Calculated properties

Ta4Pt3 (P6/mmm) was studied in AM05 (remark: doubtful: it includes the strain energy of another functional's geometry), where its formation energy equals -0.49 eV/atom.
Within DFT (r2SCAN), Ti3VC2P2 (P-3m1) (+3.6% [0001] uniaxial strain) is found to have a lattice constant a of 3.120 Å, a lattice constant c of 23.38 Å, a density of 4.727 g/cm³, a mean distance to the nearest neighbour of 2.227 Å, a shortest distance from V to its first shell of neighbours of 2.111 Å and a longest distance from V to its first shell of neighbours of 2.111 Å.
Within DFT-PBEsol, Sr2BiI (R-3m) is found to have a lowest optical phonon at the zone centre (negative if imaginary) of 49.28 cm⁻¹.
Within DFT-PBEsol, RhAgNiAl5 (P3m1) (at 6 GPa) is found to have a volume of 14.4 Å³/atom.
NaScRuH6 (F-43m) was studied in DFT-PBEsol, where its lowest optical phonon at the zone centre (negative if imaginary) equals 184.0 cm⁻¹.
Within PET-OMAD-S (machine-learned potential), Ti10PdPt (C2/m) is found to have a bulk modulus of 118 GPa.
yttrium oxytelluride (Y2O2Te) (I4/mmm) was studied in hybrid DFT (HSE06), where its calculated band gap equals 1.68 eV.
Within DFT (LDA), KSrGeO3F (P-6m2) is found to have a lowest optical phonon at the zone centre (negative if imaginary) of -137.5 cm⁻¹.
Within DFT (r2SCAN), Al3PtAu2 (P4/mmm) is found to have a formation energy of -0.50 eV/atom.
Li2CaAg2P2 (R-3m) (-1.6% biaxial strain in the (10-10) plane) was studied in PET-MAD-S 1.6 (machine-learned potential), where its energy relative to the unstrained cell equals 3.225 meV/atom and its mean in-plane stress, positive in tension equals -1.857 GPa.
Within DFT-PBEsol, NbW7 (P4/mmm) (+1.2% [110] uniaxial strain) is found to have a volume of 16.0 Å³/atom.
Within DFT (LDA), cubic perovskite strontium titanate (remark: doubtful) is found to have a hole mass (harmonic mean over directions) of 1.100 m_e.